DFT results

## Sc₃InAlN₅ (space group Imm2)
DFT (LDA) results
remark: doubtful: it includes the strain energy of another functional's geometry
ΔEf: -1.62 eV atom⁻¹

## NaAuH₂ (space group R-3m)
PBEsol+D3 results
ΔEf: -0.14 eV atom⁻¹

## Na₂YAgI₂Br₄ (space group P1)
WC results
ΔEf: -1.47 eV atom⁻¹

## MoTi₅N₆ (space group P4/mmm)
PET-OMat-S (machine-learned potential) results
ΔEf: -1.51 eV atom⁻¹

## Sc₂PSe (space group P4/mmm)
DFT-HSE06 results
ΔEf: -1.78 eV atom⁻¹

## HfZn₂Ge (space group P4/mmm)
SCAN+rVV10 results
ΔEf: -0.36 eV atom⁻¹

## Ga4NPAs2 (space group P-4m2)
WC results
remark: doubtful: it includes the strain energy of another functional's geometry
ΔEf: -0.19 eV atom⁻¹

## SrCaO2 (space group P4/mmm), 1 + 1 superlattice
RPA@r²SCAN results
ΔEf: -3.09 eV atom⁻¹

## Sn₂GeSi₇ (space group Imm2)
vdW-DF-cx results
remark: doubtful: it includes the strain energy of another functional's geometry
ΔEf: 0.09 eV atom⁻¹

## Ba2TiSnO6 (space group Fm-3m)
DFT-PBEsol results
ΔEf: -2.75 eV atom⁻¹

## MgCdSi₂Sb₃As (space group P1)
PET-OMAD-S (machine-learned potential) results
ΔEf: -0.02 eV atom⁻¹

## KAuF₄ (space group I4/mcm)
DFT-PBEsol results
ΔEf: -1.79 eV atom⁻¹

## Hf₂TiSSe₅ (space group P3m1)
rVV10 results
ΔEf: -1.27 eV atom⁻¹

## CaNbO3 (space group R3c)
MS-PBEl results
remark: doubtful: it includes the strain energy of another functional's geometry
ΔEf: -2.74 eV atom⁻¹

## Ta₄NbW₅ (space group P4/mmm)
AM05 results
remark: doubtful: it includes the strain energy of another functional's geometry
ΔEf: -0.09 eV atom⁻¹

## Hg₄SSeTe₂ (space group I-42m)
DFT-PBEsol results
ΔEf: -0.16 eV atom⁻¹

## SrCaAu₂Al₂ (space group P-3m1)
DFT-PBEsol results
ΔEf: -0.61 eV atom⁻¹

## Mg₄TiSiO₈ (space group F-43m)
DFT-r2SCAN results
ΔEf: -3.13 eV atom⁻¹

## Fr₂NaScBr₂Cl₄ (space group I4/mmm)
PET-MAD-S 1.6 (machine-learned potential) results
ΔEf: -2.31 eV atom⁻¹

## MoRuAu (space group I4mm)
RPA@r²SCAN results
ΔEf: 0.23 eV atom⁻¹

## W2MoSnC4 (space group P3m1)
DFT-PBEsol results
ΔEf: 0.54 eV atom⁻¹

## Al₅N₂P₂As (space group Imm2)
DFT-r2SCAN results
ΔEf: -0.81 eV atom⁻¹

## LiScSnPbO₆ (space group R3)
r²SCAN+rVV10 results
ΔEf: -2.17 eV atom⁻¹

## Au₂Al₂S₃Se (space group C2)
SCAN results
remark: doubtful: it includes the strain energy of another functional's geometry
ΔEf: -0.72 eV atom⁻¹